Simulation summary

hcp Re (P63/mmc) / r²SCAN / density of states within about 0.4 eV of the Fermi level 0.784 states/eV per atom
monoclinic iridium nickel silicide IrNi3Si4 (Pm, #6), Si_Ir[0], 32-atom host supercell / r²SCAN / density of states within about 0.4 eV of the Fermi level 0.321 states/eV per atom